Simulation summary

Task: estimate the HSE result for a vacancy of Si in zinc-blende SiGe (F-43m) (an ordered alloy, charge -1, spin 3/2, about Td symmetry).
Answer: total spin population on the Ge atoms 2.03 electrons and total spin population on the Si atoms 0.97 electrons

Q: What does rev-vdW-DF2 give for the reaction CH3CCHC(CH2)O* → CH3CCHCCH2* + O* on Al-terminated θ-CuAl2(001)?
A: The transition-state C–O bond length for the bond being broken is 1.97 Å, the modulus of the imaginary harmonic frequency of the transition structure on a rigid slab is 304 cm-1, the net QTAIM charge on the adsorbate in the transition state is -3.14 e and the ZPE difference between transition state and initial state is -0.06 eV.